Calculated properties

Task: estimate the LDA result for Zr-site-substituted SrZrO₃ in the perovskite structure (4 Sn per 8 f.u.) (single SQS realization, relaxed to zero stress then held at constant strain, P1̄ symmetry, a ≤ b ≤ c in the pseudocubic frame, monodomain state at 0 K) (remark: the same calculation in r2SCAN+rVV10 missed its lab check).
Answer: average static permittivity ⟨εs⟩ 21.9, total (electronic + ionic) dielectric constant along a 23.3, static permittivity in the b direction 21.6 and total (ionic + electronic) dielectric constant in the c direction 20.8

Q: What does LDA give for BaZrO₃ (perovskite, 8 f.u.) with Bi-for-Ba substitution (×2) and Ba vacancy (×1) (lowest-energy configuration found, zero stress, SG P4mm, pseudocubic a ≤ b ≤ c, single-domain, 0 K, strain held fixed) (remark: the same calculation in r2SCAN+rVV10 missed its lab check)?
A: The average static permittivity ⟨εs⟩ is 29.0, the total (electronic + ionic) dielectric constant along a is 30.3, the static permittivity in the b direction is 30.3 and the total (ionic + electronic) dielectric constant in the c direction is 26.5.

Task: estimate the LDA result for tetragonal (P42/nmc) HfO2 with La on 6.25% of the cation sites and P on 6.25% of the cation sites (stress-free, one quasi-random Hf28La2P2O64 cell) (remark: the same calculation in r2SCAN+rVV10 missed its lab check; the tetragonal cell is distorted, and is tetragonal only on average; the cell is held, and may deform if free; functionals disagree widely).
Answer: mean strain-clamped static permittivity, electronic plus ionic 43.6, lowest principal low-frequency permittivity at constant strain, electronic plus ionic 24.8, second-largest principal static permittivity at constant strain 44.7 and maximum principal value of the clamped static dielectric tensor (constant strain) 61.2

Q: What does PBEsol give for monoclinic (P21/c) ZrO2 with Y on 6.25% of the cation sites and V on 6.25% of the cation sites (stress-free, one quasi-random Zr28Y2V2O64 cell)?
A: The mean strain-clamped static permittivity, electronic plus ionic is 22.7, the lowest principal low-frequency permittivity at constant strain, electronic plus ionic is 17.7, the second-largest principal static permittivity at constant strain is 23.9 and the maximum principal value of the clamped static dielectric tensor (constant strain) is 26.5.

Q: What does r2SCAN give for (Y, P) co-doped monoclinic Hf₀.₅Zr₀.₅O₂ (P21/c) with 3.12% Y and 3.12% P on the cation sites (zero external stress, random alloy modelled by one Hf₁₅Zr₁₅YPO₆₄ SQS)?
A: The mean strain-clamped static permittivity, electronic plus ionic is 19.1, the lowest principal low-frequency permittivity at constant strain, electronic plus ionic is 16.2, the second-largest principal static permittivity at constant strain is 19.9 and the maximum principal value of the clamped static dielectric tensor (constant strain) is 21.2.

Q: What does r2SCAN give for tetragonal P42/nmc ZrO₂ with Ge and Ti substituting 6.25% and 6.25% of the cations, respectively (zero external stress, random alloy modelled by one Zr₂₈Ge₂Ti₂O₆₄ SQS) (remark: the same calculation in r2SCAN+rVV10 missed its lab check; the tetragonal cell is distorted, and is tetragonal only on average)?
A: The mean strain-clamped static permittivity, electronic plus ionic is 42.6, the lowest principal low-frequency permittivity at constant strain, electronic plus ionic is 18.5, the second-largest principal static permittivity at constant strain is 51.1 and the maximum principal value of the clamped static dielectric tensor (constant strain) is 58.2.

Task: estimate the LDA result for tetragonal (P42/nmc) ZrO2 with Ce on 12.5% of the cation sites, with the dopants filling adjacent cation planes in turn, normal to the polar phase's a axis (stress-free, Zr28Ce4O64 cell) (remark: the same calculation in r2SCAN+rVV10 missed its lab check).
Answer: mean strain-clamped static permittivity, electronic plus ionic 40.0, lowest principal low-frequency permittivity at constant strain, electronic plus ionic 22.6, second-largest principal static permittivity at constant strain 48.2 and maximum principal value of the clamped static dielectric tensor (constant strain) 49.3

Task: estimate the r2SCAN+rVV10 with PBEsol's Born charges and ε∞ result for perovskite BaZrO3 with 4 Hf for Zr in 8 formula units (one quasi-random cell, stress-free, space group P42/mmc, pseudocubic axes a ≤ b ≤ c, single domain at 0 K and fixed strain) (remark: this method missed its lab check).
Answer: average static permittivity ⟨εs⟩ 41.4, total (electronic + ionic) dielectric constant along a 41.4, static permittivity in the b direction 41.4 and total (ionic + electronic) dielectric constant in the c direction 41.5

Task: estimate the LDA result for rutile TiO2 with 3 B for Ti and 1 interstitial B in 12 formula units (lowest arrangement found, stress-free, space group P1, the ideal rutile cell's axes a ≤ b, single domain at 0 K and fixed strain) (remark: the same calculation in r2SCAN+rVV10 missed its lab check; the rutile cell is partly reconstructed; the rutile cell can't hold a distortion that may lower it; the cell is polar, so this may be a frozen ferroelectric's response; undoped rutile TiO2 comes out much too soft).
Answer: average static permittivity ⟨εs⟩ 44.1, total (electronic + ionic) dielectric constant along a 52.0, static permittivity in the b direction 44.8 and total (ionic + electronic) dielectric constant in the c direction 35.7

Task: estimate the r2SCAN+rVV10 result for t-ZrO₂:Eu (P42/nmc) with 6.25% Eu on the cation sublattice and 1.56% charge-compensating V_O on the O sublattice (zero external stress, random alloy modelled by one Zr₃₀Eu₂O₆₃ SQS) (remark: this method missed its lab check).
Answer: mean strain-clamped static permittivity, electronic plus ionic 41.8, lowest principal low-frequency permittivity at constant strain, electronic plus ionic 21.3, second-largest principal static permittivity at constant strain 51.6 and maximum principal value of the clamped static dielectric tensor (constant strain) 52.6

Task: estimate the r2SCAN+rVV10 result for monoclinic (P21/c) HfO2 with Y on 3.12% of the cation sites and F on 1.56% of the anion sites (stress-free, one quasi-random Hf31YO63F cell).
Answer: mean strain-clamped static permittivity, electronic plus ionic 17.1, lowest principal low-frequency permittivity at constant strain, electronic plus ionic 14.1, second-largest principal static permittivity at constant strain 17.9 and maximum principal value of the clamped static dielectric tensor (constant strain) 19.4

Task: estimate the r2SCAN+rVV10 result for the P21/c monoclinic phase of ZrO₂ with Pr dopants at 18.8% of cation sites and charge-neutralizing O vacancies at 4.69% of sites (zero external stress, random alloy modelled by one Zr₂₆Pr₆O₆₁ SQS).
Answer: mean strain-clamped static permittivity, electronic plus ionic 21.0, lowest principal low-frequency permittivity at constant strain, electronic plus ionic 18.5, second-largest principal static permittivity at constant strain 21.3 and maximum principal value of the clamped static dielectric tensor (constant strain) 23.3

Task: estimate the PBEsol result for (Ca, W) co-doped monoclinic HfO₂ (P21/c) with 3.12% Ca and 3.12% W on the cation sites (zero external stress, random alloy modelled by one Hf₃₀CaWO₆₄ SQS).
Answer: mean strain-clamped static permittivity, electronic plus ionic 18.9, lowest principal low-frequency permittivity at constant strain, electronic plus ionic 15.4, second-largest principal static permittivity at constant strain 19.6 and maximum principal value of the clamped static dielectric tensor (constant strain) 21.6

Task: estimate the PBEsol result for perovskite CaTiO3 with 1 La for Ca and 1 K for Ca in 8 formula units (lowest arrangement found, stress-free, space group R3, pseudocubic axes a ≤ b ≤ c, single domain at 0 K and fixed strain) (remark: the same calculation in r2SCAN+rVV10 missed its lab check; the perovskite cell's tilts and polarity may come from its cation order; the cell is polar, so this may be a frozen ferroelectric's response; r2SCAN+rVV10 overestimates undoped CaTiO3's permittivity).
Answer: average static permittivity ⟨εs⟩ 112, total (electronic + ionic) dielectric constant along a 112, static permittivity in the b direction 112 and total (ionic + electronic) dielectric constant in the c direction 112

Q: What does PBEsol give for the tetragonal (P42/nmc) phase of ZrO₂ with cation-site La on 3.12% of cation sites and anion-site H on 1.56% of anion sites (zero external stress, random alloy modelled by one Zr₃₁LaO₆₃H SQS) (remark: the same calculation in r2SCAN+rVV10 missed its lab check; functionals disagree widely)?
A: The mean strain-clamped static permittivity, electronic plus ionic is 58.3, the lowest principal low-frequency permittivity at constant strain, electronic plus ionic is 20.1, the second-largest principal static permittivity at constant strain is 71.1 and the maximum principal value of the clamped static dielectric tensor (constant strain) is 83.7.

Q: What does r2SCAN give for P42/nmc tetragonal Hf₀.₅Zr₀.₅O₂:C (3.12% of anion sites) with charge-compensating V_O (3.12% of O sites) (zero external stress, random alloy modelled by one Hf₁₆Zr₁₆C₂O₆₀ SQS) (remark: the same calculation in r2SCAN+rVV10 missed its lab check; the tetragonal cell is distorted, and is tetragonal only on average)?
A: The mean strain-clamped static permittivity, electronic plus ionic is 45.7, the lowest principal low-frequency permittivity at constant strain, electronic plus ionic is 21.9, the second-largest principal static permittivity at constant strain is 48.9 and the maximum principal value of the clamped static dielectric tensor (constant strain) is 66.4.